Computed values

AsTeSe4 (No. 12) by r2SCAN+rVV10 → nearest neighbours (As–Se) 2.66 Å, nearest neighbours (Te–Se) 2.77 Å
MgHfN2 (No. 166) by r2SCAN → nearest neighbours (Hf–N) 2.20 Å, nearest neighbours (Mg–N) 2.28 Å